| compound | symmetry | case | functional | remark | result |
|---|---|---|---|---|---|
| tetragonal P42/nmc phase of Hf0.5Zr0.5O2 with Gd (12.5% of cation sites) and Ce (6.25% of cation sites), charge-balanced by vacancies on 3.12% of the O sublattice | - | fully relaxed Hf13Zr13Gd4Ce2O62 supercell, one special quasi-random structure | r2SCAN+rVV10 | the tetragonal cell is distorted, and is tetragonal only on average; nearer to cubic than to tetragonal | effective coordination number of Ce 7.1; mean bond length of Ce 2.298 Å; effective coordination number of O 3.5; mean bond length of O 2.176 Å |
| Si at the Rh(111)/bcc Ta(110) coincidence interface | - | 1 solute per 0.75 nm², 6:5 surface unit cell match, twist angle 19.5°, Ta strain -0.4% and -2.4% | RPBE | the same calculation in r2SCAN missed its lab check; an idealized interface, with no sites tried inside the Ta; the conductor would break within itself first | Rice-Wang change in the work of separation per solute atom (negative if embrittling) (solute on the Rh fracture surface) -0.38 eV |
| 2-atom Mn cluster on the bare, p(2×2)-reconstructed Ge(100) surface with buckled dimers | - | lowest energy found, reactions with the surface allowed | r2SCAN+rVV10 | this method missed its lab check; it reacts with the surface, and a lower structure may well be missing; its magnetic state differs between methods | binding energy per atom against free atoms (positive if bound) 2.85 eV |
| tungsten silicide | #139 | Ni diffusing by the vacancy mechanism, substituting for W, as a complex with a vacant W site | optB86b-vdW on r2SCAN geometries | not checked against measurements; may not be converged with the cell's size | solute-vacancy binding energy (positive if they attract) 0.28 eV |
| wurtzite AlN with 4.17% B on the cation sublattice | - | (0001) growth plane, -1% biaxial strain, disorder represented by a single quasi-random Al46B2N48 supercell | r2SCAN | the same calculation in HSE06 missed its lab check | calculated band gap (counting any defect levels) 5.13 eV |
| the reaction CH3C(CH)O* → CH3CCH* + O* on N/Ti-terminated TiN(100) | - | - | RPBE//rev-vdW-DF2 | not checked against measurements | reaction energy (each species adsorbed separately) 1.08 eV |
| gas-phase dissociative ionization e⁻ + InMe(acac) → InMe + acac⁺ (rearranged) + 2 e⁻ | - | acac: acetylacetonato | B2GP-PLYP-D3(BJ)//ωB97X-D3(BJ) | not checked against measurements | thermochemical threshold energy at 0 K 10.79 eV |
| bare Mo(110) | - | reaction TiCl4 → TiCl2* + Cl* + Cl* (in which further bonds part too), 1.12 nm² cell, gas at 10 Pa | transition-state theory on r2SCAN+rVV10 | this method missed its lab check on sticking probabilities; a higher saddle may lie on the way; an unconfirmed saddle; the adsorbed molecule has a nearly broken bond; the saddle may be that of another motion; with estimated vibrations | Arrhenius activation energy of the reaction from the adsorbed state (250 °C) 0.01 eV; log10 of the prefactor of the reaction from the adsorbed state in s⁻¹ (250 °C) 12.3; log10 of the rate constant of the reaction from the adsorbed state in s⁻¹ (250 °C) 12.2; log10 of the forward rate per site in s⁻¹, ignoring the reverse reaction (250 °C) 4.2 |
| the gas-phase reaction Hf(CH3O)(MeCp)2(CH3) + Si(OH)(NH2)3 → Hf(OSi(NH2)3)(MeCp)2(CH3) + CH3OH | - | second reactant: a molecular model of a silanol on nitride; surface modeled: silicon nitride | r2SCAN-D4//ωB97X-D3(BJ) | not checked against measurements | activation enthalpy at 298 K (from separated reactants, singlet path) -11.6 kJ/mol |
| AlCl3F(ads) → AlCl2F(ads) + Cl(ads) on Al-terminated γ-TiAl(110) | - | - | r2SCAN+rVV10//rev-vdW-DF2 | the same calculation in rev-vdW-DF2 missed its lab check; the slab's lower magnetic state isn't used | activation barrier from the adsorbed reactant 0.02 eV |
| diamond cubic elemental silicon | #227 | substitutional Pt, defect charge +1, spin moment 1 μ_B, phonon-electron scattering not included | r2SCAN + T-matrix and Boltzmann transport | this method missed its lab check on dopants that give free carriers; leaves out scattering by the defect's spin or reorientation; rough, as its electronic state depends on the k-points | lattice thermal conductivity at 300 K (1e17 defects/cm³) 161 W/(m K); lattice thermal conductivity at 300 K (1e18 defects/cm³) 144 W/(m K); lattice thermal conductivity at 300 K (1e19 defects/cm³) 101 W/(m K); lattice thermal conductivity at 300 K (1e20 defects/cm³) 43.0 W/(m K) |
| amorphous 5:1:3 indium-gallium-zinc oxide | - | nearest metal to an H on metal at interstitial H (charge -1) | r2SCAN ΔSCF | not checked against measurements; a learned potential made the glass; some sites include a lasting rearrangement of the glass; most sites probably have a lower form | scatter (1σ) of the core-level In 3d binding-energy shift (over 9 sites where that is In) 0.18 eV; scatter (1σ) of the core-level Zn 2p binding-energy shift (over 7 sites where that is Zn) 0.15 eV |
| SiC | P63mc | In on Si's site at the double Shockley stacking fault (6,2) on (0001), 4H polytype, Zhdanov numbers counted towards the Si face, charge -1, relative to its hexagonal site in the bulk on the polar fault's lower-energy side | HSE06 on r2SCAN geometries (VASP) | not checked against measurements; uncertain by about 0.01 eV from the potential step across the fault | site energy (0.9 Å from the fault's middle towards the anion face, in cubic stacking) 0.223 eV; site energy (1.6 Å from the fault's middle towards the cation face, in cubic stacking) 0.154 eV; site energy (4.1 Å from the fault's middle towards the cation face, in cubic stacking) 0.080 eV |
| HfO2(-111) (monoclinic, hydroxylated, terminal OH 2.3/nm², bridging OH 2.3/nm²) | - | band of the rock of CH3 bonded to Si (the highest in wavenumber of 3 such; 3 modes per cell) at the reacting site after the step O-H* + SiMe3Cl → O-SiMe3* + HCl, lateral cell size 1.3 nm² | PBEsol | not checked against measurements; the product may have lower forms; rough, from few k-points | infrared intensity (per cell, summed over both in-plane directions) 410 km/mol |
| pseudomorphic Cu overlayer on Ni(111) | - | 1 ML coverage | r2SCAN+rVV10 | - | work function 5.07 eV; shortest distance from the first layer to substrate Ni 2.49 Å; Bader charge per atom of the first layer -0.01 e; magnitude of the top layer's Hirshfeld spin moment per atom 0.02 μB; top layer's d-band centre relative to the Fermi level -2.61 eV |
| electron-impact ion-pair formation from gas-phase FeI2 giving FeI⁺ and I⁻ | - | - | r2SCAN-D4//ωB97X-D3(BJ) | not checked against measurements | thermochemical threshold energy at 0 K 8.01 eV |